formula  space group  system  method  remark  result  measured
N2 Sn1 Zn1  R3m  -  PBE+D3  without LO-TO splitting  maximum zone-center phonon frequency (no LO-TO splitting) 581 cm-1  -
ordered MoSe0.5Te1.5  P3m1  (0001) plane strained biaxially by -0.75%  rev-vdW-DF2  -  ε_zz (z normal to the (0001) plane) 0.368 %  -
Bi3 Sb1 Se1 Te5  Cm  -  GFN1-xTB (tight binding)  without LO-TO splitting  maximum zone-center phonon frequency (no LO-TO splitting) 194 cm-1  -
Li2CuN  P3m1  +3% uniaxial strain along [11-20]  PBE  -  V/N 11.5 A^3/atom  -
C1 Ge3 Sn4  P-43m  -  LDA  -  calculated density 6.029 g cm⁻³; mean NN distance 2.392 angstrom; lattice parameter a 5.790 angstrom; avg. 1NN shell distance (Sn site) 2.270 angstrom  -
Au1 Co1 In1 Zr2  Cmmm  -  PBEsol  -  calculated energy band gap 0.00 eV  -
Fe13 Ge3  Pm-3m  -  PBEsol  -  lattice parameter a 5.630 angstrom; calculated density 8.784 g cm⁻³; mean NN distance 2.426 angstrom  a = 5.763 Å
Li1 Zn2  P63/mmc  -  PBE  -  V/N 16.0 A^3/atom  -
Al1 In2 N6 Sc3  C2/m  -  LDA  -  ΔH_f -1.33 eV/atom  -
half-Heusler YPdBi  -  -  PBEsol  -  isotropic aggregate V_P 3.947 km/s; S-wave velocity of the polycrystalline material 2.127 km/s; Debye temperature from elastic constants 244.1 K  -
CsScBr2Cl  P4/mmm  +2.25% biaxial strain in the (110) plane  PBEsol  -  N(E) within ~0.2 eV of E_F 0.553 states/eV per atom; strain energy per atom 5.076 meV per atom; mean in-plane stress σ_∥ (positive = tensile) 1.259 GPa  -
As1 I3  R-3  -  rev-vdW-DF2  -  calculated energy band gap 1.93 eV  band gap = 2.54 eV (single crystal, linear extrapolation to 0 K)